Computed values

rhombohedral BaAl2Sb2O7 (R32) (gap: HSE06, wavelength: 589, thickness: 500) was studied in r2SCAN with independent particles and HSE06's gap, where its polarization anisotropy of the absorption onset equals 0.23 eV, its optical absorption coefficient α at 589 nm equals 0.00 per μm, its theoretical maximum solar cell efficiency for a film 500 nm thick equals 0.0 %, its IPA optical dielectric constant equals 3.26 and its Abbe number Vd equals 26.6. Within DFT-r2SCAN, tetragonal Ti3O4 (I4/mmm) is found to have a formation energy per atom of -3.02 eV per atom. spinel Y2MgTe4 was studied in Boltzmann equation in r2SCAN, where its relative coherence contribution to the lattice thermal conductivity at 300 K (BTE, r2SCAN) equals 3.15 %, its κL anisotropy (max/min) at 300 K from the r²SCAN phonon BTE equals 1.00, its lattice thermal conductivity along the least conductive direction at 300 K (BTE, r2SCAN) equals 3.87 W/(m K), its average relative linewidth ⟨Γ/ω⟩ at 300 K from the r2SCAN phonon Boltzmann equation equals 1.12 % and its directionally averaged lattice contribution to the thermal conductivity at 300 K (DFT, r2SCAN) equals 3.87 W/(m K). triclinic AgPbF6 (P-1) was studied in Boltzmann equation in the hybrid HSE06, where its HSE06 BTE fraction of phonon thermal conductivity arising from intermode tunneling at 300 K equals 20.19 % and its mean relative phonon linewidth at 300 K (HSE06) equals 7.5 %.